Within SOGGA, Ni3Co4Ru in #123 is found to have a calculated energy gap of 0.00 eV.
Within PBEsol, W3Cr in #225 is found to have a DOS within ~0.4 eV of EF of 0.613 states/eV per atom.
MgZnLa2Sn2 in #71 was studied in PBEsol (remark: doubtful: it relaxed to a cell whose proportions differ from the given one's by over 8%), where its DOS within ~0.4 eV of EF equals 0.545 states/eV per atom, its Voigt–Reuss–Hill shear modulus equals 34.67 GPa, its aggregate Young's modulus Y (VRH) equals 86.67 GPa, its enthalpy of mixing ΔH_mix from the I4/mmm end members MgLaSn and ZnLaSn equals -0.167 meV atom⁻¹, its Hill-averaged Poisson ratio equals 0.250 and its polycrystalline longitudinal sound velocity equals 4.059 km/s.
Within r2SCAN+D3(BJ), the (110) surface of Ag4Cu in P4/mmm (6.1 Å film) is found to have a workfunction of 4.39 eV.
Within PBEsol, the (11-20) surface plane of PdAuBi6 in #148 (7.0 Å thick layer) is found to have a calculated energy gap of 0.00 eV.
Within HISS, the (110) surface plane of half-Heusler NaCdAs (9.2 Å thick layer) is found to have a CBM depth below vacuum of 3.00 eV.
The (100) surface plane of BaAuZn2Si in #107 (6.6 Å thick layer) was studied in PBEsol, where its workfunction equals 3.51 eV.
A neutral Sb-on-In antisite (site 4 of 5) in In5SnSb3Te in P1 (30-atom cell, from the pure elements) was studied in rev-vdW-DF2 (remark: doubtful: it includes the strain energy of another functional's geometry), where its E_f equals 1.07 eV.
The (11-20) surface plane of BaRhCu2 in #160 (4.3 Å thick layer) was studied in HSEsol+SOC, where its workfunction equals 3.28 eV.
LaNi2O4 in #15 was studied in PBEsol+DMFT, where its largest lasting magnetic moment of any d shell in the paramagnetic regime equals 1.437 Bohr magnetons and its highest instantaneous on-site magnetic moment of the d electrons equals 1.651 Bohr magnetons.
Ta substituting for Nb in Nb3In in Pm-3n (1 in 24) was studied in BLYP (remark: doubtful: the cells may differ in a second way, such as a distortion that only some of them made, so their differences needn't come from the stated change), where its DOS within ~0.4 eV of EF equals 1.275 states/eV per atom.
The (110) surface plane of half-Heusler MgPdSb in #216 (6.6 Å thick layer) was studied in HISS, where its workfunction equals 4.44 eV.
Within PET-MAD-S 1.6 (machine-learned potential), RuBi2 in #58 is found to have a bulk modulus of 102 GPa.
Within HSE06, a (001) film of Y2PtSi (~7 Å thick, indexed on the ordered crystal's axes, outermost Y replaced by Lu) is found to have a workfunction of 2.79 eV.
Ta4NbV3C4 in P3m1 was studied in r²SCAN, where its unit-cell edge length a equals 3.046 angstrom and its unit-cell parameter c equals 19.12 angstrom.
The (100) surface plane of In2AlSb3 in #36 (8.9 Å thick layer) was studied in PBEsol, where its ⟨dNN⟩ equals 2.829 angstrom, its geometric slab thickness excluding atomic radii equals 6.387 angstrom and its min. internuclear distance equals 2.714 angstrom.
Hf2Ni2AlAs in I-42d was studied in PBEsol+DMFT, where its largest lasting magnetic moment of any d shell in the paramagnetic regime equals 0.022 Bohr magnetons and its highest instantaneous on-site magnetic moment of the d electrons equals 1.013 Bohr magnetons.
A Co-for-Fe substitution in MnFe2Ga3 in #65 (1 of 12 replaced) was studied in r²SCAN, where its unit-cell edge length a equals 3.731 angstrom, its unit cell dimension b equals 11.35 angstrom, its unit-cell parameter c equals 3.741 angstrom, its mean dopant-site bond length (CN = 12) equals 2.645 angstrom and its relative variation of the volume per atom equals -0.260 %.
Within r²SCAN, SrAgVTe3 in #11 is found to have a DOS within ~0.4 eV of EF of 0.502 states/eV per atom, an electron spin polarization in an energy window around EF of 76.12 % and a maximum spin magnetic moment on a single atom of 2.419 Bohr magnetons.
A neutral Mo vacancy (site 2 of 3) in NbMo3Se6Te2 in P3m1 (36-atom cell) was studied in LDA, where its DOS within ~0.4 eV of EF equals 0.462 states/eV per atom.
Within PBEsol, the (010) surface plane of Ta4TiC5 in #71 (4.4 Å thick layer) is found to have a surface energy σ of 2.07 J/m^2.
Within HISS, a (110) film of Ti4MnIr (roughly 8 Å in thickness, outermost Ir sites occupied by Pt) is found to have a workfunction of 4.27 eV.
Within r²SCAN, the (001) surface plane of HfTaC2 in #129 (9.0 Å thick layer) is found to have a workfunction of 3.30 eV.
Within r²SCAN, the (010) surface plane of Ca3Co4Ga2 in #12 (8.2 Å thick layer) is found to have a DOS within ~0.2 eV of EF of 0.555 states/eV per atom, an electron spin polarization in an energy window around EF of -12.22 % and a maximum spin magnetic moment on a single atom of 1.559 Bohr magnetons.